Simulation summary

Within r²SCAN+rVV10, the etch step *TiF3 + HF(g) → *TiF3-F + H (on 1 O) (HF splitting its H-F bond; once the site has reacted with 3 HF) on bare anatase TiO2(101) (1.16 nm² cell) is found to have a TS Bader partial charge on the reacting Ti atom of 2.44 e, a TS Bader partial charge on the reacting O atom of -1.13 e, a TS Bader partial charge on the reacting F atom of -0.78 e and a TS Bader partial charge on the reacting H atom of 0.73 e.

Within r²SCAN+rVV10, the reaction HfCp2Me2 → Hf(C5H5)Me2* + C5H5* (HfCp2Me2 = bis(cyclopentadienyl)dimethylhafnium) on bare TiN(100) surface (supercell area of 1.16 nm²) is found to have a partial charge of the reacting Ti atom at the transition state from Bader analysis of 1.83 e and a partial charge of the reacting Hf atom at the transition state from Bader analysis of 2.21 e.

Within r²SCAN+rVV10, the reaction MoO2Cl2 → MoOCl2* + O* on bare TiC(100) (1.21 nm² cell) is found to have a partial charge of the reacting Ti atom at the transition state from Bader analysis of 1.79 e, a partial charge of the reacting C atom at the transition state from Bader analysis of -0.63 e, a partial charge of the reacting Mo atom at the transition state from Bader analysis of 1.94 e and a partial charge of the reacting O atom at the transition state from Bader analysis of -1.15 e.

The reaction Hf(NMe2)4 → C8H23HfN4* + H* (by C-H scission; Hf(NMe2)4 = tetrakis(dimethylamido)hafnium) at a full inhibitor layer of aniline (bound by aniline → C6H6N* + H*; 4.5 per nm²) on bare C54-TiSi2(001) (1.57 nm² cell) was studied in r²SCAN+rVV10 (remark: the inhibitors move aside, over an unknown barrier; the slab has a lower form), where its partial charge of the reacting Ti atom at the transition state from Bader analysis equals 1.39 e, its partial charge of the reacting Si atom at the transition state from Bader analysis equals -0.56 e, its partial charge of the reacting C atom at the transition state from Bader analysis equals 0.68 e and its partial charge of the reacting H atom at the transition state from Bader analysis equals -0.37 e.